DFT results

An O atom (bonded to 4 In; 3.20 Å from the defect) at an O vacancy holding two H (charge +2; as one H on metal and a hydroxyl; the missing O was bonded to 4 In; nearest metals In at 2.2 Å, In at 2.2 Å, In at 2.2 Å, In at 2.7 Å and In at 3.8 Å) in amorphous ternary oxide containing indium and gallium in a mole ratio of 3 to 1 was studied in r2SCAN (remark: such values missed their lab check; a learned potential made the glass), where its quadrupole coupling C_Q of ¹⁷O equals -2.47 MHz and its field-gradient asymmetry η equals 0.85. the conversion of adsorbed Ir(CH2CHCH2) and adsorbed oxygen into adsorbed Ir(CH2CHCH) and adsorbed OH on Ir(100) was studied in RPBE//rev-vdW-DF2, where its activation barrier from the separately adsorbed reactants equals 0.84 eV.